aqueous [Ga(OH)3(H2O)2], trigonal bipyramidal, singlet by B3LYP-D4/C-PCM with no outer waters -> r(O–H) for the most positive H 0.972 Å, zero point energy E_ZP 232.1 kJ/mol, coordination number of the Ga center 5
[Ru(C2H3O2)(H2O)5]2+ in water, octahedral, doublet, ligand bound by 1 carboxyl O; ligand, in any protonation state: acetate by B3LYP-D4/C-PCM with no outer waters -> r(O–H) for the most positive H 0.974 Å, zero point energy E_ZP 471.2 kJ/mol, coordination number of the Ru center 6
[Cu(H2NSO3)(H2O)5]⁺ dissolved in water, octahedral, doublet, ligand bound by 1 amide N; ligand, in any protonation state: sulfamate by B3LYP-D4/C-PCM with no outer waters -> r(O–H) for the most positive H 0.973 Å, zero point energy E_ZP 435.1 kJ/mol, coordination number of the Cu center 6
[HfCl4(H2O)2] dissolved in water, octahedral, singlet by B3LYP-D4/C-PCM with no outer waters -> r(O–H) for the most positive H 0.972 Å, zero point energy E_ZP 137.0 kJ/mol, coordination number of the Hf center 6
[Ru(CH3S)(H2O)5]2+ in water, octahedral, doublet, ligand bound by 1 thiol S; ligand, in any protonation state: methanethiolate by B3LYP-D4/C-PCM with no outer waters -> r(O–H) for the most positive H 0.973 Å, zero point energy E_ZP 438.7 kJ/mol, coordination number of the Ru center 6
[FeF3(H2O)2]⁻(aq), trigonal bipyramidal, quintet by B3LYP-D4/C-PCM with no outer waters -> r(O–H) for the most positive H 0.970 Å, zero point energy E_ZP 135.0 kJ/mol, coordination number of the Fe center 5
[Co(HSO4)(H2O)5]⁺ dissolved in water, octahedral, quartet, ligand bound by 1 sulfuryl O, protonated at sulfuryl O; ligand, in any protonation state: sulfate by B3LYP-D4/C-PCM with no outer waters -> r(O–H) for the most positive H 0.973 Å, zero point energy E_ZP 400.5 kJ/mol, coordination number of the Co center 6
[Cu(C3H2O4)(H2O)2]⁻(aq), T-shaped, singlet, ligand bound by 1 carboxyl O; ligand, in any protonation state: malonate by B3LYP-D4/C-PCM with no outer waters -> r(O–H) for the most positive H 0.972 Å, zero point energy E_ZP 267.8 kJ/mol, coordination number of the Cu center 3
[MoO3(C2H3O2)(OH)]²⁻ anion in water, distorted trigonal bipyramidal, singlet, ligand bound by 1 carboxyl O; ligand, in any protonation state: acetate by B3LYP-D4/C-PCM with no outer waters -> r(O–H) for the most positive H 0.974 Å, zero point energy E_ZP 189.1 kJ/mol, coordination number of the Mo center 5
singly charged C2H6NO2 cation in the aqueous phase, singlet, protonated at O on N, amide N and carbonyl O; ligand, in any protonation state: acetohydroxamate by B3LYP-D4/C-PCM with no outer waters -> r(O–H) for the most positive H 0.979 Å, zero point energy E_ZP 236.6 kJ/mol
aqueous [La(NH2OH)(H2O)7]³⁺, dodecahedral, singlet, ligand bound by 1 O on N, protonated at amine N; ligand, in any protonation state: hydroxylamine by B3LYP-D4/C-PCM with no outer waters -> r(O–H) for the most positive H 0.970 Å, zero point energy E_ZP 546.5 kJ/mol, coordination number of the La center 8
aqueous-phase [CeCl(H2O)7]3+, square antiprismatic, singlet by B3LYP-D4/C-PCM with no outer waters -> r(O–H) for the most positive H 0.973 Å, zero point energy E_ZP 446.9 kJ/mol, coordination number of the Ce center 8